Simulation summary

CaFeCrO4 [Pnma] by r2SCAN+U → crystallographic density Dx 4.81 g/cm^3, energy above the convex hull of competing phases -3 meV atom⁻¹
rhombohedral CrInF6 [R-3] by r2SCAN+U → crystallographic density Dx 4.46 g/cm^3, energy above the convex hull of competing phases -3 meV atom⁻¹
orthorhombic Ba2Fe2O5 (dibarium ferrite) [Cmcm] by r2SCAN+U → crystallographic density Dx 5.60 g/cm^3
monoclinic CrLi3Cs2Te4 [P2_1/m] by DFT (r2SCAN) → crystallographic density Dx 4.39 g/cm^3, energy above the convex hull of competing phases 49 meV atom⁻¹, atomization energy per atom 2.88 eV atom⁻¹
cubic Laves phase Ir2Eu by DFT (r2SCAN) → crystallographic density Dx 16.13 g/cm^3, energy above the convex hull of competing phases -189 meV atom⁻¹, atomization energy per atom 6.06 eV atom⁻¹, DOS at the Fermi level 1.42 per eV per atom
hexagonal Be3N2 (beryllium nitride) [P6_3/mmc] by DFT (PBE) → crystallographic density Dx 2.66 g/cm^3, energy above the convex hull of competing phases 29 meV atom⁻¹, atomization energy per atom 5.38 eV atom⁻¹; vs observed: density 2.71 g/cm³ (β, hexagonal, theoretical (X-ray) density)
cubic CaNa2As [F-43m] by r2SCAN+rVV10 → crystallographic density Dx 2.76 g/cm^3, atomization energy per atom 2.35 eV atom⁻¹, DOS at the Fermi level 0.402 per eV per atom
hexagonal Mn2PoTe [P-6m2] by r2SCAN+rVV10 → crystallographic density Dx 7.36 g/cm^3, energy above the convex hull of competing phases 3 meV atom⁻¹, atomization energy per atom 3.38 eV atom⁻¹
β-LiAsSe2 by rev-vdW-DF2 → crystallographic density Dx 4.63 g/cm^3, energy above the convex hull of competing phases -14 meV atom⁻¹
orthorhombic CoCs4Te2I2 [Immm] by r2SCAN+rVV10 → crystallographic density Dx 4.53 g/cm^3, atomization energy per atom 2.98 eV atom⁻¹
hexagonal La5Ge3P [P6_3/mcm] by DFT (r2SCAN) → crystallographic density Dx 5.94 g/cm^3, energy above the convex hull of competing phases 91 meV atom⁻¹, atomization energy per atom 4.92 eV atom⁻¹, DOS at the Fermi level 0.05 per eV per atom
chalcopyrite silver indium telluride by DFT (PBE) → crystallographic density Dx 5.66 g/cm^3, energy above the convex hull of competing phases -53 meV atom⁻¹, atomization energy per atom 2.71 eV atom⁻¹; vs observed: density 6.12 g/cm³ (chalcopyrite, X-ray), cohesive energy 2.68 eV per atom (heat of atomization)